{"compound": "GaNi₄Nb", "space_group": "C2/m", "system": "-1% (010) biaxial strain", "method": "r²SCAN", "electronic density of states near the Fermi level (within about 0.2 eV) [states/eV per atom]": 0.599, "E_strain [meV per atom]": 1.269, "average in-plane stress (tensile positive) [GPa]": -1.871}
{"compound": "Ac₄N₂Te₃", "space_group": "C2/m", "method": "GGA-PBEsol", "elastic-constant Debye temperature T_D [K]": 179.5, "directionally averaged hole effective mass (harmonic mean) [mₑ]": 1.173}
{"compound": "In₂AgAsS₂", "space_group": "I4̄m2", "system": "pressure: 1 GPa", "method": "HSE", "calculated smallest valence-to-conduction band gap at the same k-point [eV]": 0.838}
{"compound": "TiWSi", "space_group": "Pmmn", "method": "SCAN", "average volume per atom [Å³ per atom]": 15.3}
{"compound": "Zn₂AuBa", "space_group": "R3̄m", "method": "r²SCAN", "remark": "without LO-TO splitting", "highest-frequency Γ mode without LO–TO splitting [1/cm]": 160}
{"compound": "YHf2Rh3", "space_group": "P4/mmm", "method": "LDA", "average volume per atom [Å³ per atom]": 17.4}
{"compound": "thortveitite-type indium disilicate", "method": "r2SCAN-L", "formation energy per atom [eV/atom]": -2.40}
{"compound": "AlIrRuHf", "space_group": "F4̄3m", "method": "GGA-PBEsol", "remark": "without LO-TO splitting", "highest-frequency Γ mode without LO–TO splitting [1/cm]": 287}